Hf5Si3N (P63/mcm, #193) was studied in GGA-PBEsol, where its mean atomic volume equals 15.9 Å3/atom.